Calculations on Ag deposited at 290 K and 0.5 ML/s on Pd(100) under +2% strain with VASP (PBE) yield an activation barrier for downward interlayer transport of 0.491 eV, a log10(island count per cm2) of 12.96, an uncovered fraction of the seed surface after depositing 1 ML of 17.8 % and a fraction of atoms exchanged into the seed layer of 0.0 %.
Calculations on Au on Pd(100), at 390 K and 0.1 ML/s with VASP (PBE) yield an activation barrier for downward interlayer transport of 0.497 eV, a log10(island count per cm2) of 12.22, an uncovered fraction of the seed surface after depositing 1 ML of 1.23 % and a fraction of atoms exchanged into the seed layer of 0.2 %.
With DFT (PBE), we obtain for Cu on Pd(100), at 250 K and 0.002 ML/s an activation barrier for downward interlayer transport of 0.503 eV.